DFT results

r²SCAN predicts that the Mo-Ru-Ni compound Mo2Ru3Ni3 (space group No. 187) has an average volume per atom of 12.9 Å³/atom.